Calculated properties

YLuF2Cl4 (space group C2) by r2SCAN-L (remark: doubtful) => m_e* 2.28 m0
Ag4AuZr (space group P6/mmm), constrained to the ZrAuZn4 lattice by PBEsol => calculated bandgap 0.00 eV
Pt2NiGa (space group P4/mmm), +2.25% shear strain between [001] and [100] by MACE-MPA-0 (machine-learned potential) => strain energy E_s 1.941 meV atom⁻¹, τ_shear 1.970 GPa
stannite Cu2GeHgS4 (space group I-42m), +1% (110) biaxial strain by r2SCAN (remark: without LO-TO splitting) => maximum zone-center phonon frequency (no LO-TO splitting) 366 cm⁻¹
Al3AsPSb (space group Cm) by r2SCAN (remark: without LO-TO splitting) => maximum zone-center phonon frequency (no LO-TO splitting) 417 cm⁻¹
wurtzite CdO (space group P63mc), +4.5% biaxial strain in the (10-10) plane, other dimensions held by LDA => strain energy E_s 41.81 meV atom⁻¹, mean biaxial stress (tension positive) 8.627 GPa
cotunnite (Cl2Pb) (space group Pnma) by PET-OMAD-S (machine-learned potential) => polycrystalline shear modulus in the Voigt-Reuss-Hill approximation 9.40 GPa, aggregate Young's modulus Y (VRH) 25.08 GPa, Poisson's ratio (Hill) 0.335, longitudinal wave velocity of the polycrystalline aggregate 2.509 km s⁻¹, S-wave velocity of the polycrystalline material 1.251 km s⁻¹, θ_D from elastic constants 141.7 K; vs observed: shear modulus = 10.24 GPa (orthorhombic, single crystal, 298 K, isotropic Hill average from single-crystal elastic constants, Brillouin scattering), Poisson's ratio = 0.342 (orthorhombic, 298 K, Hill average of single-crystal constants, Brillouin scattering elastic constants), longitudinal speed of sound = 2.698 km/s (orthorhombic, 298 K, isotropic Hill average from single-crystal constants, Brillouin scattering elastic constants), transverse speed of sound = 1.323 km/s (orthorhombic, 298 K, isotropic Hill average from single-crystal constants, Brillouin scattering elastic constants), Debye temperature = 148.7 K (orthorhombic, single crystal, 298 K, from elastic constants, isotropic Hill average from single-crystal elastic constants, Brillouin scattering)
Ta2NbRu6Pt3 (space group C2/m), at 2 GPa by WC => density of states N(E) averaged over approximately E_F ± 0.4 eV 0.736 states/eV per atom
Nb6PdPt (space group Pm-3) by r2SCAN => V/N 17.3 A^3/atom
Cd2MgTe3 (space group P3m1) by r2SCAN => lowest ω_opt(Γ) (< 0 if imaginary) 19.31 cm⁻¹, ⟨ε_∞⟩ 6.532, directionally averaged long-wavelength refractive index 2.556
PtS3Se3Sn2 (space group P3m1), at 2 GPa by LDA => V/N 20.4 A^3/atom
C2NbV2 (space group R-3m) by r2SCAN (remark: without LO-TO splitting) => maximum zone-center phonon frequency (no LO-TO splitting) 621 cm⁻¹